[DFT-r2SCAN] KHgInO3 (P-1, No. 2): volume = 16 Å³/atom
[DFT-HSE06] Cu3TeS3Cl (R3m): calculated least direct gap = 1.91 eV